First-principles data

Task: estimate the rev-vdW-DF2 result for the reaction Ru(Cp)* → Ru* + (Cp)* on Ru(10-11) (remark: the saddle has no imaginary mode on a rigid slab; the barrier may be too low, as DFT didn't follow the whole path; DFT didn't follow the whole path).
Answer: Ru–C distance in the transition state, breaking bond 2.92 angstrom, q_ads(TS), net Bader charge -0.44 e and ZPE difference between transition state and initial state -0.08 eV